DFT results

alpha-cristobalite SiO2 (101) surface carrying 4.9 × 10¹⁴ NH2/cm², band of the symmetric N-H stretch of weakly hydrogen-bonded NH2 bonded to Si (the lower in wavenumber of 2 such; 4 modes per cell), supercell cross-section 1.6 nm² by rev-vdW-DF2 (remark: not checked against measurements; one of several forms of this termination) -> infrared intensity (per cell, field normal to the surface) 16 km/mol